First-principles data

Q: What does r²SCAN+rVV10 give for tungsten carbide (10-10)/Ge₂As₂Te₅ (0001)?
A: The shortest distance across the interface is 2.21 angstrom and the interface dipole (ID) is 1.07 eV.

Q: What does r²SCAN+rVV10 with HSE06 band edges give for the nickel (001)/M′-fergusonite-structured yttrium tantalate (−111) interface?
A: The Schottky barrier to the conduction band is 1.90 eV.

Q: What does HSE06 + spin-orbit coupling give for MgS₁₋ₓTeₓ (x = 0.25)/Hg₀.₃₁₂₅Zn₀.₆₈₇₅S₀.₅Se₀.₅ on a (001) GaAs substrate?
A: The CBO (Hg₀.₃₁₂₅Zn₀.₆₈₇₅S₀.₅Se₀.₅ relative to MgS₀.₇₅Te₀.₂₅) is -1.28 eV, the VBO (MgS₀.₇₅Te₀.₂₅ relative to Hg₀.₃₁₂₅Zn₀.₆₈₇₅S₀.₅Se₀.₅) is -0.0286 eV, the calculated energy gap of MgS₀.₇₅Te₀.₂₅ is 2.95 eV and the calculated energy gap of Hg₀.₃₁₂₅Zn₀.₆₈₇₅S₀.₅Se₀.₅ is 1.64 eV.

Task: estimate the r2SCAN result for CoZr in contact with hafnium oxide (remark: a learned potential made the glass; this method failed a lab check: effective work function on HfO₂).
Answer: effective metal work function 3.45 eV

Task: estimate the r²SCAN+rVV10 result for calcium hydride bromide (001)/GST (0001).
Answer: work of interfacial separation 0.227 J/m^2, shortest distance across the interface 3.84 angstrom and interface dipole (ID) -0.0337 eV

Q: What does r²SCAN+rVV10 give for R-3m Bi(01-12) on P21/c TaON(11-1) (remark: this method failed a lab check: work of separation)?
A: The work of interfacial separation is 0.510 J/m^2.

Q: What does r2SCAN give for a (111)-oriented surface of Ca₂Au₂Pb intermetallic (space group P4/mbm)?
A: The vacuum work function is 3.35 eV.

Q: What does HSE06 + spin-orbit coupling give for Ge₁₋ₓSnₓ (x = 0.125)/Si₁₋ₓGeₓ (x = 0.9375) on a (001) Si₀.₅Ge₀.₅ substrate?
A: The CBO (Si₀.₀₆₂₅Ge₀.₉₃₇₅ relative to Ge₀.₈₇₅Sn₀.₁₂₅) is 0.125 eV, the VBO (Ge₀.₈₇₅Sn₀.₁₂₅ relative to Si₀.₀₆₂₅Ge₀.₉₃₇₅) is 0.321 eV and the calculated energy gap of Si₀.₀₆₂₅Ge₀.₉₃₇₅ is 0.741 eV.

Task: estimate the r²SCAN+rVV10 result for tungsten carbide (10-10)/LiC (011), lattice match 2 (remark: this method failed a lab check: work of separation).
Answer: work of interfacial separation 0.482 J/m^2

Task: estimate the r²SCAN+rVV10 result for AlInP₂ (100) [zincblende (110)]/bismuth oxyselenide (103).
Answer: work of interfacial separation 1.31 J/m^2, shortest distance across the interface 1.73 angstrom and interface dipole (ID) 0.601 eV

Task: estimate the r²SCAN+rVV10 with HSE06 band edges result for Mg(OH)2 on SiH (remark: this method failed a lab check: barrier for holes).
Answer: VBO (SiH relative to Mg(OH)₂) 0.0324 eV

Task: estimate the r²SCAN+rVV10 with HSE06 band edges result for Y₂MoO₆ (100) on ceria (110).
Answer: VBO (Y₂MoO₆ relative to CeO₂) 0.766 eV and CBO (Y₂MoO₆ relative to CeO₂) 0.619 eV